Computed values

formula & case & functional & remark & minimum harmonic wavenumber among the band's modes [cm^-1] & highest harmonic normal-mode frequency within the band [cm^-1] & harmonic vibrational frequency for an electric field normal to the surface [cm^-1] & harmonic IR band position for light polarized parallel to the surface [cm^-1] \\
\hline
adsorbate-free Si(100) with tilted dimers in a p(2×2) arrangement & band of the rock of CH3 bonded to N (mixed with the rock of CH3 bonded to C; rock of CH2 bonded to C and N; the higher in wavenumber of 2 such; 3 modes per cell) at the reacting site after the step Hf(NEtMe)4 → Hf(NEtMe)3* + NEtMe*, 1.2 nm² cell & r2SCAN+rVV10 & the product may have lower forms & 1204 & 1237 & 1234 & 1220 \\